| formula | symmetry | method | remark | θD^el [K] |
|---|---|---|---|---|
| tetragonal NiMoTa₂ | P4/mmm | HSE06 | - | 302.1 |
| orthorhombic TlPS₃ | Immm | PBEsol | - | 173.8 |
| rhombohedral Al₆GaAs₅Sb₂ | R3m | PBEsol | - | 336.0 |
| monoclinic AlMnAgTe₃ | Cm | PBEsol | not the ground state | 174.3 |
| rhombohedral ZnMg₄Se₅ | R3m | PBEsol | - | 242.9 |
| trigonal Cu₈NiCo₃ | P-3m1 | EAM (force field) | - | 375.8 |
| triclinic Bi₂Zn₃CaN₆ | P1 | PET-OMAD-S (machine-learned potential) | - | 342.9 |
| rhombohedral Ga₃InAsSb₃ | R3m | PBEsol | - | 239.4 |
| orthorhombic Al₂Ga₂PSb₃ | Amm2 | PET-OMat-S (machine-learned potential) | - | 280.9 |
| tetragonal Sc₂AgAsSe₂ | I-4m2 | LDA | - | 133.9 |
| rhombohedral BiCd₂SbO₆ | R-3 | PBEsol+U+D3(BJ) | - | 387.7 |
| monoclinic Bi₃Cs₃Te₂SSe₃ | Cm | PBEsol | - | 167.2 |
| orthorhombic AlNaSTe | I2₁2₁2₁ | PET-OMAD-S (machine-learned potential) | - | 219.7 |
| tetragonal CuAuY₂ | P4/mmm | HSE06 | - | 248.5 |
| rhombohedral PdSr₂Se | R-3m | PBEsol | - | 223.0 |
| tetragonal Ca₄AsS₂Cl | I4/mmm | PBEsol | - | 394.4 |
| InAsO3 | R3m | PBEsol | - | 285.2 |
| SrBiBO4 | C2/m | PBEsol | - | 276.7 |
| hexagonal AgYP | P-6m2 | HISS | - | 300.8 |
| tetragonal Cu₂MoMg | P4/mmm | r²SCAN | - | 398.9 |
| tetragonal NbYO₄ | I4₁/amd | PBEsol | - | 413.4 |
| rhombohedral Cu₂PdLa | R3m | PBEsol | - | 237.0 |
| rhombohedral PtY₂Te | R-3m | PBEsol | - | 221.5 |
| Sr2Ca2Sb2S | I4/mmm | PBEsol | - | 269.8 |
| trigonal Au₃PdPt₂ | P-3m1 | PBEsol | - | 214.0 |
| tetragonal ZrScP₂ | P4/mmm | PBEsol | - | 517.1 |
| orthorhombic Al₅Ti₃ | Fmm2 | PBEsol | - | 421.6 |
| ScInAl2N4 | C2/m | HISS | - | 826.3 |
| BeZn2CdTe4 | P-42m | PBEsol | - | 220.8 |
| rhombohedral MgGe₃S₂Se₂ | R-3m | PBEsol | - | 375.4 |
| rhombohedral SnPbAg₂Cl₆ | R3 | HSE06 | - | 91.52 |
| orthorhombic MgSiPBi | I2₁2₁2₁ | BEEF-vdW | - | 246.0 |